* MgRu2Al3, (110) film, about 9 Å thick (on the ordered crystal's own axes): HSE density of states within about 0.2 eV of the Fermi level 0.331 states/eV per atom
* (11-20)-oriented NiCu5 surface (space group P-3m1, #164), 3.8 Å film: HSE12s (remark: doubtful) density of states within about 0.2 eV of the Fermi level 0.218 states/eV per atom
* (100)-oriented LaZr2Ir2 surface (space group I4/mmm, #139), 9.0 Å film: GGA-PBEsol density of states within about 0.2 eV of the Fermi level 1.193 states/eV per atom
* (001)-oriented LaZnAl surface (space group C2/m, #12), 10.9 Å film: HSE density of states within about 0.2 eV of the Fermi level 0.465 states/eV per atom
* YZrSe3 (space group P21/m): GGA-PBEsol density of states within about 0.2 eV of the Fermi level 0.559 states/eV per atom, shear modulus (Hill average) 38.08 GPa, Young's modulus (Hill average) 97.68 GPa, Poisson's ratio (Hill average) 0.282, longitudinal speed of sound in a polycrystal 4.592 km/s, transverse speed of sound in a polycrystal 2.529 km/s
* Y4RuCu3, (110)-oriented film, about 7 Å thick, with Zn for the outermost Cu: EV93 (remark: doubtful) density of states within about 0.2 eV of the Fermi level 0.992 states/eV per atom
* (10-10)-oriented AuIn surface (space group P6_3/mmc, #194), 14.9 Å film: r²SCAN (remark: doubtful) density of states within about 0.2 eV of the Fermi level 0.374 states/eV per atom
* Cr2TeO6, (001)-oriented film, about 9 Å thick, with Se for the outermost O: DFT-LDA density of states within about 0.2 eV of the Fermi level 0.478 states/eV per atom, spin polarisation near the Fermi level 23.81 %, largest spin moment on one atom 2.540 μB
* (110)-oriented Mn2Fe3Pt2Ni3 surface (space group P4mm, #99), 7.3 Å film: HSE (remark: not the ground state) density of states within about 0.2 eV of the Fermi level 0.235 states/eV per atom, spin polarisation near the Fermi level 3.81 %, largest spin moment on one atom 4.588 μB
* YCo2Ga2 (space group P4/nmm): r²SCAN density of states within about 0.2 eV of the Fermi level 0.627 states/eV per atom
* Cu8In (space group I4/mmm, #139): GGA-PBEsol density of states within about 0.2 eV of the Fermi level 0.319 states/eV per atom
* (110)-oriented LaYPdCu surface (space group F-43m, #216), 5.0 Å film: GGA-PBEsol density of states within about 0.2 eV of the Fermi level 0.987 states/eV per atom
* (10-10)-oriented BaLaTe2 surface (space group R-3m, #166), 8.0 Å film: GGA-PBEsol density of states within about 0.2 eV of the Fermi level 0.914 states/eV per atom
* (110)-oriented Ti3RhPt2 surface (space group P4/mmm, #123), 8.0 Å film: WC density of states within about 0.2 eV of the Fermi level 1.290 states/eV per atom
* Sc2PtSn (space group P4/mmm), (110) surface, 9.3 Å film: optPBE-vdW density of states within about 0.2 eV of the Fermi level 0.462 states/eV per atom
* (100)-oriented NiS2 surface (space group Pnnm, #58), 4.5 Å film: r²SCAN+rVV10 density of states within about 0.2 eV of the Fermi level 0.752 states/eV per atom